crystal & case & method & remark & result \\
\hline
the reaction CH3NCH2* → CH3NCH* + H* on Al/Co-terminated CoAl(110) & - & harmonic transition-state theory on optB88-vdW//rev-vdW-DF2 & the same calculation in rev-vdW-DF2 missed its lab check on barriers & log10 of the backward rate constant in site⁻¹ s⁻¹ at 300 °C and unit coverages 7.1; log10 of the fraction of gas-phase collisions with the surface that lead to reaction at 300 °C 0.0 \\
oxygen atom transfer from adsorbed MoO((CH$_3$)$_3$CN) to the Mo(110) surface leaving adsorbed Mo((CH$_3$)$_3$CN) & - & harmonic transition-state theory on RPBE//rev-vdW-DF2 & a bond is so stretched that an adsorbate may be little more than its pieces; a ligand is bound by another atom than usual; the saddle has no imaginary mode on a rigid slab; the barrier may be too low, as DFT didn't follow the whole path; an earlier saddle may be higher & log10 of the backward rate constant in site⁻¹ s⁻¹ at 300 °C and unit coverages 7.8 \\
CH$_3$CH$_2$OH* → CH$_3$CH$_2$O* + H* on Cp-precovered Ru(0001) (1.9 Cp/nm²) & in-plane cell area 1.59 nm² & harmonic transition-state theory on RPBE//rev-vdW-DF2 & - & log10 of the backward rate constant in site⁻¹ s⁻¹ at 300 °C and unit coverages 4.5 \\
fragmentation of surface-bound Mo(HF)NF into surface-bound MoNF and HF on the (001) face of beta-Mo$_2$N terminated by molybdenum and nitrogen & - & harmonic transition-state theory on optB88-vdW//rev-vdW-DF2 & the same calculation in rev-vdW-DF2 missed its lab check on barriers; a lower minimum than the products' lies just after the saddle; no saddle, as the path falls straight to the products & log10 of the backward rate constant in site⁻¹ s⁻¹ at 300 °C and unit coverages 9.4 \\
SiH$_3$CH$_3$* dissociation to SiH$_2$CH$_3$* + H* on Si-terminated IrSi(011) (cell axes ordered b < a < c) & - & harmonic transition-state theory on RPBE//rev-vdW-DF2 & the saddle has no imaginary mode on a rigid slab; it probably has a faster way to split; the saddle is mainly another motion than the bond's breaking & log10 of the backward rate constant in site⁻¹ s⁻¹ at 300 °C and unit coverages 1.6; log10 of the fraction of gas-phase collisions with the surface that lead to reaction at 300 °C -5.2 \\
the reaction CH2C* → CH2* + C* on Si-terminated HfSi(210) (axes b < c < a) & - & harmonic transition-state theory on r²SCAN+rVV10//rev-vdW-DF2 & the same calculation in rev-vdW-DF2 missed its lab check on barriers; the surface itself rearranges & log10 of the backward rate constant in site⁻¹ s⁻¹ at 300 °C and unit coverages 1.4 \\
loss of one H atom from adsorbed SiH$_3$F to the Rh(111) surface, leaving SiH$_2$F* and H* & - & harmonic transition-state theory on optB88-vdW//rev-vdW-DF2 & the same calculation in rev-vdW-DF2 missed its lab check on barriers; it probably has a faster way to split; no saddle was found on the path; a reactant or product has no intact minimum; further bonds break past the saddle & log10 of the backward rate constant in site⁻¹ s⁻¹ at 300 °C and unit coverages 2.5 \\
the reaction SiH4* → SiH3* + H* on Si-terminated tetragonal WSi2(112) & - & harmonic transition-state theory on RPBE//rev-vdW-DF2 & - & log10 of the backward rate constant in site⁻¹ s⁻¹ at 300 °C and unit coverages -2.9; log10 of the fraction of gas-phase collisions with the surface that lead to reaction at 300 °C -8.6 \\
step in which adsorbed AlH(CH3)2Cl and adsorbed RhCl2 react to give adsorbed AlH(CH3)Cl and adsorbed Rh(CH3)Cl2 on Al/Rh-terminated RhAl(110) & - & harmonic transition-state theory on rev-vdW-DF2 & this method missed its lab check on barriers; the barrier may be far too high, as the path may not begin at the reactant's lowest pose & log10 of the backward rate constant in site⁻¹ s⁻¹ at 300 °C and unit coverages 3.1 \\
reaction of an adsorbed fluorine atom with Si$_3$H$_8$* to produce surface-bound SiH$_3$SiH$_2$SiH$_2$ and HF species on the Si-terminated C49-TiSi$_2$(021) facet (unit cell with a < c < b) & - & harmonic transition-state theory on rev-vdW-DF2 & this method missed its lab check on barriers; the surface itself rearranges; a lower path, on which other bonds change too, may exist; a much lower path may exist & log10 of the backward rate constant in site⁻¹ s⁻¹ at 300 °C and unit coverages -0.2 \\
dissociation of adsorbed cyclo[CH(SiI)CHCHCHCH] into adsorbed Cp and SiI on the Si-terminated (112) surface of tetragonal MoSi$_2$ & - & harmonic transition-state theory on r²SCAN+rVV10//rev-vdW-DF2 & the same calculation in rev-vdW-DF2 missed its lab check on barriers; the surface itself rearranges; a lower minimum than the products' lies just after the saddle & log10 of the backward rate constant in site⁻¹ s⁻¹ at 300 °C and unit coverages 8.4 \\
the reaction Al(CH3CH(CH2)CH3)2(CH3)* → Al(CH3CH(CH2)CH3)(CH3)* + CH3CH(CH2)CH3* on Al-terminated Al3Ta(110) & - & harmonic transition-state theory on RPBE//rev-vdW-DF2 & the saddle has no imaginary mode on a rigid slab; the path may not begin at the reactant's pose & log10 of the backward rate constant in site⁻¹ s⁻¹ at 300 °C and unit coverages 8.2; log10 of the fraction of gas-phase collisions with the surface that lead to reaction at 300 °C -10.3 \\